[PBEsol+D3(BJ)] Sn₂PbSi (Pmm2, No. 25), -1.5% biaxial strain parallel to (001) (remark: doubtful): electronic density of states near the Fermi level (within about 0.2 eV) = 0.137 states/eV per atom